DFT results

tetragonal Ca-In-Al compound Ca3In2Al [P4/mmm, no. 123] was studied in optB88-vdW, where its near-Fermi-level density of states (DOS, window half-width ≈ 0.2 eV) equals 0.503 states/eV per atom.
Within DFT-PBEsol, Mg3PtZn2 [P4/mmm] is found to have a near-Fermi-level density of states (DOS, window half-width ≈ 0.2 eV) of 0.289 states/eV per atom, a C11 of 75.23 GPa, a C12 of 84.34 GPa, a C13 of 54.36 GPa, a C33 of 111.8 GPa and a C44 of 60.65 GPa.